When the reaction 1/2 S2(g) → S(surface) on initially bare Ag(111), after adsorbing 4.6 S per nm² (0.86 nm² cell) is calculated with RPBE//r2SCAN+rVV10 (remark: r2SCAN+rVV10 missed its lab check; a rebuilt layer, which a real surface needn't reach), the mean reaction energy between zero coverage and this coverage is -0.75 eV and the interval-averaged reaction energy (coverage from 3.5/nm² to the current coverage) is -0.82 eV.
We ran rev-vdW-DF2//r2SCAN+rVV10 on the reaction N(surface) + 3 HBr(g) → 3 Br(surface) + NH3(g) on initially bare GaN(10-10), after replacing 1.0 N per nm² by 3 Br each (0.99 nm² surface cell) (remark: not checked against measurements) and found that its mean reaction energy between zero coverage and this coverage is -4.26 eV.
When the reaction H2O(g) → O(surface) + H2(g) on 4H polytype SiC(11-20), adsorbed O coverage 0.9 nm⁻² on the initially clean surface (1.07 nm² surface cell) is calculated with RPBE//r2SCAN+rVV10 (remark: r2SCAN+rVV10 missed its lab check on metals; a rebuilt layer, which a real surface needn't reach; this coverage is unstable against its neighbours, or a lower structure was missed), the mean reaction energy between zero coverage and this coverage is -0.17 eV.
When the reaction F(g) → F(surface) on Nb(110) + 6.5 F/nm² (adsorbed on the bare surface) (0.92 nm² surface cell) is calculated with RPBE//r2SCAN+rVV10 (remark: r2SCAN+rVV10 missed its lab check), the mean reaction energy between zero coverage and this coverage is -5.38 eV.
We ran rev-vdW-DF2//r2SCAN+rVV10 on the reaction H2S(g) → S(surface) + H2(g) on Cu(100) + 15.8 S/nm² (adsorbed on the bare surface) (1.01 nm² surface cell) (remark: r2SCAN+rVV10 missed its lab check; a rebuilt layer, which a real surface needn't reach) and found that its mean reaction energy between zero coverage and this coverage is -0.76 eV.
When the reaction O(surface) + 1/2 S2(g) → S(surface) + 1/2 O2(g) on initially bare α-MoO3(010), after replacing 3.1 O per nm² by S (1.29 nm² surface cell) is calculated with RPBE//r2SCAN+rVV10 (remark: not checked against measurements; the slab may be too thin), the mean reaction energy between zero coverage and this coverage is 1.66 eV.
When the reaction F(g) → F(surface) on Au(111) + 4.6 F/nm² (adsorbed on the bare surface) (0.87 nm² surface cell) is calculated with r2SCAN+rVV10 (remark: this method missed its lab check), the mean reaction energy between zero coverage and this coverage is -2.82 eV.
We ran rev-vdW-DF2//r2SCAN+rVV10 on the reaction 1/2 H2(g) → H(surface) on initially bare Si0.5Ge0.5(100), with buckled dimers (p(2×2)), after adsorbing 9.8 H per nm² (1.23 nm² cell) (remark: r2SCAN+rVV10 missed its lab check on metals; a rebuilt layer, which a real surface needn't reach; one random arrangement of the alloy) and found that its mean reaction energy between zero coverage and this coverage is -0.46 eV and its interval-averaged reaction energy (coverage from 8.2/nm² to the current coverage) is -0.05 eV.